With r2SCAN, we obtain for monoclinic barium magnesium tin silicide (Ba$_2$Mg$_6$SnSi$_2$) [Cm, #8] a ρ$_{calc}$ of 3.312 g/cc, a mean distance to the closest neighbouring atom of 2.891 Å, a cell parameter a of 17.14 Å, a b-axis lattice constant of 9.375 Å, a unit-cell parameter c of 8.576 Å and a β angle of the conventional unit cell of 120.0 deg.
With PBEsol, we obtain for orthorhombic ordered Ti$_{0.75}$Zr$_{0.25}$C [Cmmm, #65] a V/N of 10.6 Å3/atom.